Simulation summary

compound & space group & case & method & cell volume per atom [A^3/atom] \\
\hline
AsTe & Fm-3m & - & hybrid DFT (HSE06) & 25.2 \\
carbon diselenide & P42/mnm & P = 1.5 GPa & HSE06+D3 & 27.6 \\
AgPt4Sb3Sr2 & P-4m2 & -1.5% uniaxial deformation along [001] & DFT (PBEsol) & 22.2 \\
Al6CoRu5 & Cmmm & - & PET-OMat-S (machine-learned potential) & 13.3 \\